DFT results

When SnBrI (Pnma) is calculated with hybrid DFT (HSE06), the theoretical minimum direct band gap is 3.076 eV and the directional harmonic mean hole mass ⟨1/m<sub>h</sub>*⟩⁻¹ is 0.548 m_0. We ran DFT (r2SCAN) on CaPb2Te3 (Immm) (+1% uniaxial strain along [010], other dimensions held) and found that its ⟨d<sub>NN</sub>⟩ is 3.234 angstrom, its minimum distance from Ca to its nearest neighbors is 3.212 angstrom and its maximum first-shell Ca–neighbour separation r<sub>max</sub> is 3.279 angstrom. We ran DFT (r2SCAN) on Ba<sub>3</sub>Pb<sub>4</sub> (Immm, No. 71) and found that its theoretical density is 7.172 g cm⁻³, its ⟨d<sub>NN</sub>⟩ is 3.359 angstrom, its cell length a is 4.867 angstrom, its lattice constant b is 5.303 angstrom, its c-axis lattice parameter is 22.26 angstrom and its average distance from the Pb site to its first coordination shell is 3.084 angstrom. We ran rVV10 on MnTe (P4/nmm) (remark: not the ground state) and found that its net magnetization is 0.77 μ_B/atom. We ran hybrid DFT (HSE06) on MgVO3 (Cmcm) (-3% biaxial strain in the (010) plane) and found that its largest atomic spin magnetic moment is 0.716 μB and its median energy of optical transitions is 9.983 eV. We ran WC on Fe6InSi (P-6m2) and found that its net magnetization is 1.61 μ_B/atom. When ClFeLaNb<sub>2</sub>O<sub>7</sub> (P4/mmm, No. 123) is calculated with DFT (r2SCAN), the net magnetization is 0.34 μ_B/atom. When C<sub>6</sub>Cs<sub>2</sub>N<sub>6</sub>NaRu (Fm-3m, No. 225) is calculated with DFT (PBEsol), the mean atomic volume is 21.7 Å^3/atom.